Within DFT (r2SCAN), Lu2C3N6 [R-3c] is found to have a mean electronic relative permittivity of 3.631, a long-wavelength refractive index (mean over directions) of 1.906 and a birefringence (extraordinary less ordinary index) of 0.555.

Within DFT (r2SCAN), BaAu3Si [I4mm, No. 107] is found to have a lattice constant a of 4.713 Å, a lattice constant c of 10.19 Å, a density of 11.10 g/cm³, a mean distance to the nearest neighbour of 2.667 Å and a shortest distance from Au to another atom of 2.465 Å.